DFT results

clean (100) surface of TiN, surface Ti atom (bonded to 5 N, and to Br of the adsorbate; level with the adsorbate-free surface's top heavy atom; one of 4 alike) beside intact adsorbed SiBr4, adsorbate coverage of 0.86 per nm² | r²SCAN+rVV10 (remark: partly dissociated, with a bond stretched by over 18%; at best metastable, as a reacted form is lower) | shortest Ti–N bond length: 2.07 Å | longest Ti–N bond: 2.24 Å | length of the Ti-Br bond to the adsorbed species: 2.60 Å